Computed values

With r2SCAN+SOC, we obtain for orthorhombic AuPdRhZr in Pmmm, orthorhombic a density of states within about 0.2 eV of the Fermi level of 0.188 states/eV per atom and a mean Fermi velocity of 3.668 10⁵ m/s.
Calculations on wolframite-type MgWO4 in P2/c (-1% biaxial strain in the (001) plane) with r²SCAN yield a calculated smallest direct gap of 3.902 eV. When unstrained MgWO4 (wolframite, P2/c) is measured, the band gap is 4.06 eV (direct, optical absorption).
With r2SCAN+rVV10, we obtain for Sc3Pd2Cu in P4/mmm (remark: doubtful: it includes the strain energy of another functional's geometry) a formation energy of -0.7 eV/atom.
With PBEsol+DMFT, we obtain for orthorhombic BaBi2MnOTi in Pmmm, orthorhombic a largest lasting moment of a d shell in the paramagnet of 3.789 μB and a largest instantaneous moment of a d shell of 3.903 μB.